{"formula": "InGaZnO4 (amorphous, low density, 4.75 g/cm³)", "case": "Ga atom (neighbours O at 1.81, 1.82 and 1.83 Å; nearest metal In at 3.14 Å; 1.89 Å from the defect) at an O vacancy (charge +1; the missing O was bonded to 2 In and 1 Ga; nearest metals Ga at 1.9 Å, In at 2.0 Å, In at 2.5 Å, Ga at 3.3 Å and In at 3.7 Å)", "xc": "HSE06 on r2SCAN geometries", "remark": "a learned potential made the glass; this form is never the stable one in HSE06", "l = 0 component of the spin population in the atom's PAW augmentation sphere [electrons]": 0.026, "spin-up minus spin-down p occupancy of the atom's PAW sphere [electrons]": 0.054, "on-site d spin population (PAW sphere) [electrons]": 0.014}
{"formula": "MgAu2Ga", "sg": "P63/mmc", "case": "averaged over orientations, single crystal with fully diffuse surfaces", "xc": "RPBE + a Boltzmann size-effect model", "remark": "not checked against measurements; its bulk resistivity comes from a calculation that missed its lab check", "square-wire resistivity at 295 K and 5 nm linewidth [μΩ·cm]": 54.3, "square-wire resistivity at 295 K and 10 nm linewidth [μΩ·cm]": 34.8, "square-wire resistivity at 295 K and 20 nm linewidth [μΩ·cm]": 24.8, "square-wire resistivity at 295 K and 50 nm linewidth [μΩ·cm]": 18.9}